First-principles data

LDA run on SrLaAsS [R3m] finished: directionally averaged hole effective mass (harmonic mean) = 0.535 m_e
r2SCAN+rVV10 run on VNiPt₂ [P4/mmm] finished: volume per atom = 13.5 Å^3/atom
PET-OMAD-S (machine-learned potential) run on Al₄PAs₂Sb [P-4m2] finished: elastic modulus C44 = 44.99 GPa, Poisson's ratio ν_H in the Hill approximation = 0.278, estimated Vickers hardness (empirical correlation) = 5.120 GPa, speed of sound (longitudinal, polycrystalline) = 5.536 km s⁻¹, aggregate shear-wave velocity V_S = 3.068 km s⁻¹, Debye temperature Θ_D from the average sound velocity = 354.5 K
r2SCAN run on InGa2AlSb4 [P-42m], +2% biaxial strain in the (001) plane (remark: without LO-TO splitting) finished: ω_max(Γ) = 299 cm-1
PET-MAD-S 1.6 (machine-learned potential) run on In₂S₂Se [I4₁md] finished: Hill shear modulus = 11.70 GPa, VRH-averaged elastic modulus E = 29.26 GPa, elastic modulus C11 = 43.72 GPa, elastic modulus C12 = 8.76 GPa, elastic modulus C13 = 9.44 GPa, elastic modulus C33 = 34.01 GPa
LDA run on MoMnFeAl [P4mm], +2.4% equibiaxial strain in (100) finished: density of electronic states g(E) within roughly 0.2 eV on either side of the Fermi level = 0.460 states/eV per atom, avg. Fermi velocity v_F = 2.651 10⁵ m/s, strain energy per atom = 17.88 meV per atom, ⟨σ_∥⟩ (tension positive) = 9.923 GPa
r2SCAN run on Au₂Ag₃ [Immm] finished: volume per atom = 17.4 Å^3/atom
r2SCAN+SOC run on Nb₂Ga₅Pd [C222] finished: volume per atom = 15.8 Å^3/atom
PBEsol run on Ir6Ge2Si [P-6] finished: bulk modulus = 254 GPa
PBEsol run on CsErS₂ [R-3m], +1.2% equibiaxial strain in (0001) finished: lowest zone-center optical phonon frequency (negative if imaginary) = 55.92 cm-1
HSE12 run on Cd₃Pt₄In [I4/mmm] finished: density of electronic states g(E) within roughly 0.2 eV on either side of the Fermi level = 0.186 states/eV per atom
AM05 run on Ge₃Se₄O₂ [P1], -2.4% equibiaxial strain in (010) finished: calculated smallest direct gap = 1.500 eV
r2SCAN run on CaAuSi₃ [I4mm], at the lattice parameters of CaCuSi₃ finished: mean nearest-neighbour (NN) spacing = 2.530 Å, average nearest-neighbor distance at the 5-coordinate Au site = 2.429 Å
PET-MAD-S 1.6 (machine-learned potential) run on ordered In₀.₄Al₀.₆P [I-4m2] finished: bulk modulus = 74 GPa
PET-OMat-S (machine-learned potential) run on NbNiGe [P6₃mc] finished: elastic modulus C44 = 87.95 GPa, Poisson's ratio ν_H in the Hill approximation = 0.298, speed of sound (longitudinal, polycrystalline) = 5.666 km s⁻¹, aggregate shear-wave velocity V_S = 3.039 km s⁻¹, Debye temperature Θ_D from the average sound velocity = 412.2 K
mBEEF run on W₂Mo [P4/mmm] finished: density of electronic states g(E) within roughly 0.2 eV on either side of the Fermi level = 0.473 states/eV per atom